formula; space group; case; theory; result
Hf5Ru6Sn; Immm; (001) surface, 20.4 Å film; DFT (PBEsol); near-Fermi-level density of states (DOS, window half-width ≈ 0.2 eV) 0.389 states/eV per atom
tetragonal Cu1 Y3(110) slab; No. 123; film thickness 4.9 Å; hybrid DFT (HSE06); near-Fermi-level density of states (DOS, window half-width ≈ 0.2 eV) 1.092 states/eV per atom
monoclinic Ag4 Au3 Mg2(100) slab; No. 12; film thickness 8.7 Å; DFT (PBEsol); near-Fermi-level density of states (DOS, window half-width ≈ 0.2 eV) 0.292 states/eV per atom
Co8Al; I4/mmm; (001) surface, 5.2 Å film; DFT (r2SCAN); "near-Fermi-level density of states (DOS, window half-width ≈ 0.2 eV) 0.593 states/eV per atom; spin polarization near the Fermi level -42.78 %; maximum local spin moment 1.973 μB"
CaRhNiSi2; I-4m2; (100) surface, 4.0 Å film; hybrid DFT (HSE06); near-Fermi-level density of states (DOS, window half-width ≈ 0.2 eV) 0.390 states/eV per atom
Ni1 O2 Pt1; -; (11-20)-oriented film, ≈7-Å-thick layer with the outermost Ni substituted by Cr, indices in the ordered crystal's lattice basis; DFT (r2SCAN); "near-Fermi-level density of states (DOS, window half-width ≈ 0.2 eV) 0.379 states/eV per atom; spin polarization near the Fermi level 59.60 %"
orthorhombic Co1 Sc1 Zr2(100) slab; No. 62; film thickness 6.2 Å; DFT (r2SCAN); near-Fermi-level density of states (DOS, window half-width ≈ 0.2 eV) 1.248 states/eV per atom
rhombohedral As1 Bi1 La2; No. 166; -; DFT (r2SCAN); near-Fermi-level density of states (DOS, window half-width ≈ 0.2 eV) 0.090 states/eV per atom
Ag1 Au1 Ga1 Sc1; -; (110)-oriented film, slab thickness of about 9 Å; DFT (r2SCAN); near-Fermi-level density of states (DOS, window half-width ≈ 0.2 eV) 0.476 states/eV per atom
PdAu2Zn6; C2/m; -; DFT (PBEsol); "near-Fermi-level density of states (DOS, window half-width ≈ 0.2 eV) 0.204 states/eV per atom; shear modulus (VRH average) 42.05 GPa; E_VRH 114.2 GPa; isotropic Poisson ratio (VRH) 0.358; longitudinal sound speed in the polycrystalline material 4.088 km/s; transverse elastic wave velocity in the polycrystal 1.920 km/s"
MnAl4; I4/m; (110) surface, 13.2 Å film; DFT (LDA); "near-Fermi-level density of states (DOS, window half-width ≈ 0.2 eV) 0.545 states/eV per atom; spin polarization near the Fermi level -8.77 %; maximum local spin moment 1.751 μB"
orthorhombic Pd1 V4(100) slab; No. 69; film thickness 10.7 Å; DFT (r2SCAN); near-Fermi-level density of states (DOS, window half-width ≈ 0.2 eV) 1.197 states/eV per atom
tetragonal Fe4 Hf5 Mn1; No. 123; -; DFT (PBEsol); near-Fermi-level density of states (DOS, window half-width ≈ 0.2 eV) 0.453 states/eV per atom
CoNi4; C2/m; (100) surface, 10.6 Å film; DFT (PBEsol); "near-Fermi-level density of states (DOS, window half-width ≈ 0.2 eV) 1.405 states/eV per atom; spin polarization near the Fermi level -77.38 %; maximum local spin moment 1.783 μB"
NbAuAl; P63/mmc; (11-20) surface, 8.8 Å film; MVS; near-Fermi-level density of states (DOS, window half-width ≈ 0.2 eV) 0.664 states/eV per atom
rhombohedral Ni1 Si2 Sr1(11-20) slab; No. 160; film thickness 5.8 Å; HSE03; near-Fermi-level density of states (DOS, window half-width ≈ 0.2 eV) 0.362 states/eV per atom
tetragonal ordered Ba0.5Sr0.5; No. 141; -; WC; near-Fermi-level density of states (DOS, window half-width ≈ 0.2 eV) 0.955 states/eV per atom
tetragonal Fe1 Mg1 Sc2(110) slab; No. 123; film thickness 8.8 Å; DFT (LDA); near-Fermi-level density of states (DOS, window half-width ≈ 0.2 eV) 1.132 states/eV per atom
orthorhombic Au3 Sc1; No. 59; -; WC; "near-Fermi-level density of states (DOS, window half-width ≈ 0.2 eV) 0.411 states/eV per atom; shear modulus (VRH average) 49.64 GPa; E_VRH 133.8 GPa; isotropic Poisson ratio (VRH) 0.348; longitudinal sound speed in the polycrystalline material 3.773 km/s; transverse elastic wave velocity in the polycrystal 1.822 km/s"
tetragonal Ru5 Si4 Ti1(101) slab; No. 123; film thickness 5.8 Å; hybrid DFT (HSE06); near-Fermi-level density of states (DOS, window half-width ≈ 0.2 eV) 0.403 states/eV per atom
orthorhombic Rh3 Ta2(010) slab; No. 43; film thickness 9.8 Å; DFT (r2SCAN); near-Fermi-level density of states (DOS, window half-width ≈ 0.2 eV) 0.888 states/eV per atom
RuB; Immm; (100) surface, 5.8 Å film; DFT (r2SCAN); near-Fermi-level density of states (DOS, window half-width ≈ 0.2 eV) 0.494 states/eV per atom
monoclinic Nb1 Rh1; No. 11; -; DFT (r2SCAN); "near-Fermi-level density of states (DOS, window half-width ≈ 0.2 eV) 0.683 states/eV per atom; ⟨v_F⟩ 4.903 10⁵ m/s"
hexagonal Ba1 Mg3(0001) slab; No. 194; film thickness 10.7 Å; SCAN+rVV10; near-Fermi-level density of states (DOS, window half-width ≈ 0.2 eV) 0.901 states/eV per atom